{"formula": "monoclinic RbNaZnO₂", "sg": "C2/c", "xc": "DFT-PBEsol", "remark": "without LO-TO splitting", "top optical phonon [cm⁻¹]": 513}
{"formula": "tetragonal Ru₂GaP", "sg": "P4/mmm", "xc": "PET-MAD-S 1.6 (machine-learned potential)", "energy of formation [eV per atom]": -0.42}
{"formula": "trigonal Ta₂NbV₃C₃", "sg": "P3m1", "xc": "PET-OMat-S (machine-learned potential)", "elastic constant C44 [GPa]": 65.80, "Poisson's ratio (Hill average)": 0.322, "longitudinal speed of sound in a polycrystal [km/s]": 5.912, "transverse speed of sound in a polycrystal [km/s]": 3.030, "elastic Debye temperature [K]": 435.0}
{"formula": "monoclinic Ba₂O₅I", "sg": "C2", "xc": "vdW-DF3-opt1", "volume [Å³ per atom]": 20.6}
{"formula": "trigonal AlSiCN", "sg": "P3m1", "case": "(0001) in-plane biaxial strain of +2.4%, no out-of-plane cell relaxation", "xc": "DFT-r2SCAN", "mean distance to the nearest neighbour [Å]": 1.869, "shortest distance from C to its first shell of neighbours [Å]": 1.909, "longest distance from C to its first shell of neighbours [Å]": 2.023}
{"formula": "rhombohedral KBrF₆", "sg": "R3̄m", "xc": "DFT-PBEsol", "energy of formation [eV per atom]": -1.60}
{"formula": "CdHg5S2Te4", "sg": "P3m1", "xc": "Stillinger-Weber (force field)", "lowest optical phonon at the zone centre (negative if imaginary) [cm⁻¹]": 20.45}
{"formula": "tetragonal Ti₂GeAsTe₂", "sg": "P4̄m2", "xc": "rVV10", "density of states within about 0.2 eV of the Fermi level [states/eV per atom]": 0.402, "shear modulus (Hill average) [GPa]": 29.51, "Young's modulus (Hill average) [GPa]": 73.42, "elastic constant C11 [GPa]": 140.0, "elastic constant C12 [GPa]": 48.56, "elastic constant C13 [GPa]": 22.75}
{"formula": "cubic SrTiO3", "sg": "Pm-3m", "case": "+3.38% shear strain between [110] and [001]", "xc": "SCAN+rVV10", "energy relative to the unstrained cell [meV/atom]": 5.317, "shear stress [GPa]": 4.157}
{"formula": "monoclinic Co₃NiF₄Br₄", "sg": "Cm", "xc": "DFT-HSE06", "net moment [μB per atom]": 0.92}
{"formula": "rhombohedral TlPF₆", "sg": "R3̄", "xc": "DFT-r2SCAN", "density [g/cm³]": 5.040, "mean distance to the nearest neighbour [Å]": 1.790, "lattice constant c [Å]": 7.424, "mean distance from the P site to its 6 nearest neighbours [Å]": 1.619, "expt.": "TlPF6 (phase not stated): density 4.6 g/cm³ (298 K)"}
{"formula": "rhombohedral Cs₂RbRhF₆", "sg": "R3̄", "xc": "DFT-r2SCAN", "remark": "doubtful", "lowest optical phonon at the zone centre (negative if imaginary) [cm⁻¹]": 32.21, "mean electronic relative permittivity": 2.410, "long-wavelength refractive index (mean over directions)": 1.552, "birefringence (extraordinary less ordinary index)": 0.000}